Calculations on MnSrOTe in Cmcm with CHGNet 0.3.0 (machine-learned potential) (remark: doubtful: it relaxed to a cell whose proportions differ from the given one's by over 8%) yield a volume per atom of 25 Å^3/atom.
With r²SCAN, we obtain for cubic Ag<sub>2</sub>O (applied [001]–[110] shear of +1.2%) a strain-induced change in total energy of -0.013 meV per atom and a shear component of the stress tensor of -0.012 GPa.
With r²SCAN, we obtain for VTaS<sub>5</sub> in Pm a density of electronic states g(E) within roughly 0.2 eV on either side of the Fermi level of 0.402 states/eV per atom.
With PBEsol0, we obtain for ScGe<sub>2</sub>SbTe<sub>5</sub> in P3m1 a calculated minimum direct band gap of 1.274 eV.
With GGA-PBE, we obtain for Cd4Al6O12S in I-43m (-3% uniaxial strain along [111]) a volume per atom of 15 Å^3/atom.
Calculations on Ba<sub>3</sub>AsPO<sub>8</sub> in R3m (+3% [0001] uniaxial strain) with r²SCAN yield a volume per atom of 15 Å^3/atom.
With PET-MAD-S 1.6 (machine-learned potential), we obtain for TiZrHf<sub>2</sub>O<sub>8</sub> in P2 (-1% (001) biaxial strain) a volume per atom of 13 Å^3/atom.
Calculations on Ag<sub>3</sub>Au in Cmmm with GGA-PBE yield a volume per atom of 18 Å^3/atom.
Calculations on Pb2TiMoO6 in Fm-3m with LDA (remark: doubtful: it includes the strain energy of another functional's geometry) yield a formation energy per atom of -2.3 eV atom⁻¹.
Calculations on MnRbSb in P4/nmm with HSE06 yield a magnetization M of 0.0 μ_B/atom.
In experiments on In (I4/mmm), the density is 7.3 g/cm³ (distorted fcc). Calculations on body-centered tetragonal In with GGA-PBE yield a density ρ of 6.929 g/cc and an average nearest-neighbor distance ⟨d<sub>NN</sub>⟩ of 3.353 Å.
With LDA, we obtain for SnGe<sub>7</sub> in Pmm2 a cell length a of 4.048 Å, a unit-cell parameter b of 13.28 Å, a length of lattice vector c of 7.023 Å, a density ρ of 5.515 g/cc and an average nearest-neighbor distance ⟨d<sub>NN</sub>⟩ of 2.458 Å.